Computed values

compound  symmetry  case  theory  remark  ΔE relative to the Cm ordered structure (44% unlike pairs) [meV per atom]
Ga2AlAs3  Cm  Cm order with 50% unlike pairs  PET-OMat-S (machine-learned potential)  -  0.221
GaAl2N3  Cm  39% unlike-species pairs, Cm ordering  PBEsol+D3  doubtful: it includes the strain energy of another functional's geometry  -1.005
In3As2Sb  Cm  50% unlike-species pairs, Cm ordering  PBEsol  -  -4.066
Cd2SSe  Cm  56% unlike-species pairs, Cm ordering  LDA  -  -2.326